Calculated properties

## C28H18Cl6 (space group P-1)
r²SCAN+rVV10 results
elastic modulus c44: 6.4 GPa
elastic modulus c55: 6.3 GPa
elastic modulus c66: 7.9 GPa
elastic modulus c14: 1.1 GPa
elastic modulus c15: 3.8 GPa
elastic modulus c16: 5.3 GPa

## Sr₂Au₃In₆ (space group P6̄2m, No. 189)
r2SCAN meta-GGA results
elastic modulus c11: 94.7 GPa
elastic modulus c12: 46.3 GPa
elastic modulus c13: 41.6 GPa
elastic modulus c33: 82.4 GPa
elastic modulus c44: 20.0 GPa

## Sc₂Ti₂N₃ (space group C2/m, No. 12)
r2SCAN meta-GGA results
elastic modulus c46: 2.8 GPa

## C₄H₁₀CoKN₂O₇ (space group P2/c, No. 13)
r²SCAN+U+rVV10 results
elastic modulus c44: 4.0 GPa
elastic modulus c55: 10.3 GPa
elastic modulus c66: 0.0 GPa
elastic modulus c15: 1.5 GPa
elastic modulus c25: 0.9 GPa
elastic modulus c35: -0.5 GPa